Formula	System	Theory	Remark	Result
α-cristobalite SiO2(101) with 4.9 single silanols per nm²	N atom (in C7H12NZr; bonded to 2 C and Zr) of the adsorbed product of the step O-Zr(C5H5)(NMe2)2* → O-ZrH(C5H5)(NMe2)* + MeN=CH2 (earlier: ZrCp(NMe2)3 binds at O-H and loses NMe2 as HNMe2), coverage 0.61 per nm²	r2SCAN ΔSCF on r2SCAN+rVV10 geometries	not checked against measurements; the product may have lower forms	core-level N 1s binding-energy shift (relative to N bonded to 2 C and Zr in gaseous ZrCp(NMe2)3) 0.68 eV; initial-state part of the N 1s shift (relative to N bonded to 2 C and Zr in gaseous ZrCp(NMe2)3) 1.29 eV; final-state (screening) part of the N 1s shift (relative to N bonded to 2 C and Zr in gaseous ZrCp(NMe2)3) -0.61 eV
β-trisilicon tetranitride	complex formed by a P dopant on a Si site and a vacant N site, charge +2, on the N site with 3 Si at 1.73 to 1.74 Å, atom: N with 1 P at 1.72 Å and 2 Si at 1.77 to 1.80 Å, 1.7 Å from the defect	r2SCAN ΔSCF	such values missed their lab check	core-level N 1s binding-energy shift (relative to the same site in the perfect crystal) 1.43 eV; core-level N 1s binding-energy shift (relative to the mean over N's sites in the perfect crystal) 1.54 eV; initial-state part of the N 1s shift (relative to the same site in the perfect crystal) 1.75 eV; final-state (screening) part of the N 1s shift (relative to the same site in the perfect crystal) -0.32 eV